{"compound": "Mg-La-Pd compound MgLaPd", "space_group": "P-62m, hexagonal", "system": "(10-10) facet, 13.2 Å thick film", "method": "HISS", "calculated band gap [eV]": 0.0}
{"compound": "Sn3Sb2Se6", "space_group": "P-31m", "system": "(10-11) surface, 9.3 Å film", "method": "HSE06 hybrid DFT", "calculated band gap [eV]": 0.6}
{"compound": "Ta3Ru3GeSi2", "space_group": "P-62m, hexagonal", "method": "HSE06 hybrid DFT", "calculated band gap [eV]": 0.0}
{"compound": "yttrium aluminum silicide (YAlSi)", "space_group": "I41md, tetragonal", "method": "HSE06 hybrid DFT", "calculated band gap [eV]": 0.0}
{"compound": "rubidium chloride (RbCl2)", "space_group": "I4/mmm, tetragonal", "method": "HSE06 hybrid DFT", "calculated band gap [eV]": 4.2}
{"compound": "silver telluride (Ag3Te)", "space_group": "P63/mmc, hexagonal", "system": "(0001) facet, 7.1 Å thick film", "method": "HSE06 hybrid DFT", "calculated band gap [eV]": 0.0}
{"compound": "CaYPS", "space_group": "R3m, rhombohedral", "method": "r2SCAN meta-GGA", "calculated band gap [eV]": 0.9}
{"compound": "Sc2SiS(11-20)", "space_group": "R-3m, rhombohedral", "system": "7.4 Å thick film", "method": "DFT-LDA", "calculated band gap [eV]": 0.0}
{"compound": "Ta-W-Ru compound Ta3W2Ru", "space_group": "P4/mmm, tetragonal", "system": "(101) facet, 12.1 Å thick film", "method": "HISS+SOC", "calculated band gap [eV]": 0.0}
{"compound": "ordered Ba0.5Sr0.25Ca0.25Te", "space_group": "P2/m, monoclinic", "method": "r2SCAN meta-GGA", "calculated band gap [eV]": 1.9}
{"compound": "Na2HOBr", "space_group": "P21/m", "system": "(010) surface, 5.6 Å film", "method": "HLE16", "calculated band gap [eV]": 4.3}
{"compound": "KClF2(11-20)", "space_group": "R-3m, rhombohedral", "system": "10.8 Å thick film", "method": "r²SCAN+D3(BJ)-ATM", "calculated band gap [eV]": 3.6}